{"formula": "SrCu2Se2 (strontium copper selenide)", "sg": "Pnma", "xc": "DFT-r2SCAN", "average QTAIM atomic volume of Sr [Å³]": 18.8, "average QTAIM atomic volume of Cu [Å³]": 14.2, "average QTAIM atomic volume of Se [Å³]": 27.4}
{"formula": "GaKGeO4", "sg": "P31c", "xc": "r²SCAN + spin-orbit coupling", "r2SCAN+SOC band gap [eV]": 3.92}
{"formula": "Ta-Ni-Pt compound TaNiPt", "sg": "Ama2", "xc": "DFT-r2SCAN", "average QTAIM atomic volume of Ta [Å³]": 12.5, "average QTAIM atomic volume of Ni [Å³]": 12.3, "average QTAIM atomic volume of Pt [Å³]": 18.9}
{"formula": "HfNbCu2Si4", "sg": "P4mm", "xc": "DFT-r2SCAN", "elastic tensor component C11 [GPa]": 286, "elastic tensor component C12 [GPa]": 110, "elastic tensor component C13 [GPa]": 102, "elastic tensor component C33 [GPa]": 232, "elastic tensor component C44 [GPa]": 131, "elastic tensor component C66 [GPa]": 137}
{"formula": "MgCoGe2O6", "sg": "P21/c", "xc": "r²SCAN+U", "energy above the convex hull [meV per atom]": 17, "crystallographic density Dx [g/cm^3]": 4.73}
{"formula": "LiSnRuO4 (lithium tin ruthenium oxide)", "sg": "Imma", "xc": "DFT-r2SCAN", "cell volume per atom [Å³ per atom]": 11.4}
{"formula": "β-LuBO3", "xc": "DFT-r2SCAN", "mh (∥ ab) [mₑ]": 1.3, "effective mass of holes in the c direction [mₑ]": 2.3}
{"formula": "Fr2Zn2S3", "sg": "C2/m", "xc": "r²SCAN+rVV10", "cell volume per atom [Å³ per atom]": 27.7}
{"formula": "La2FeC4 (lanthanum iron carbide)", "sg": "Ibam", "xc": "DFT-r2SCAN", "elastic tensor component C44 [GPa]": 33.6, "elastic tensor component C55 [GPa]": 42.0, "elastic tensor component C66 [GPa]": 36.8}
{"formula": "BaAg2CuV2O8", "sg": "P-1", "xc": "r²SCAN+U", "shortest V–O distance [angstrom]": 1.68, "shortest Cu–O distance [angstrom]": 1.94, "shortest Ag–O distance [angstrom]": 2.31, "shortest Ba–O distance [angstrom]": 2.70}
{"formula": "LiTi3Cl8 (lithium titanium chloride)", "sg": "Cm", "xc": "DFT-HSE06", "largest sphere-integrated Ti moment magnitude [Bohr magnetons]": 1.50}
{"formula": "Tl3Rb3GeI8", "sg": "R-3m", "xc": "r²SCAN+rVV10", "formation energy [eV atom⁻¹]": -1.00}